Experiment gives Fe (γ, Fm-3m) a mean surface energy of 2.1 J/m² (polycrystal). When a (331)-oriented fcc Fe surface is calculated with r2SCAN, the surface energy γ is 2.43 J m-2.

When a (0001)-oriented α-GaGeTe surface is calculated with r2SCAN+rVV10, the E_vac − E_VBM (semilocal DFT) is 4.54 eV and the semi-local DFT electron affinity (EA) is 4.01 eV.

When Hg2CdSe3 in Cc is calculated with HSE06, the calculated lowest direct bandgap is 0.37 eV and the calculated band gap including spin-orbit coupling is 0.25 eV.

We ran r2SCAN on AlTi4N3 in P63/mmc (face: (0 0 1)) and found that its γ_(001) for the most stable termination is 1.99 J m-2 and its Φ_(001) (most stable termination) is 4.05 eV.

We ran r2SCAN on a (011)-oriented Co4Ir5 surface in Immm and found that its energy of hydrogen adsorption with the regularized-restored SCAN (r²SCAN) functional is -0.607 eV.

When a (10-110)-oriented Ti2Ta2NbC5 surface in R3m is calculated with PET-MAD, the non-dissociative H2 adsorption energy for structures optimised and evaluated with a machine-learning interatomic potential is -0.07 eV.

When Cd3SiO5 in P4/nmm is calculated with DD-RSH-CAM with spin-orbit coupling, the calculated Eg^dir − Eg (DD-RSH-CAM) is 0.00 eV.

When CsGaSe2-mC16 in C2/c is calculated with r2SCAN+rVV10, the net spin moment is 0.00 μB/atom.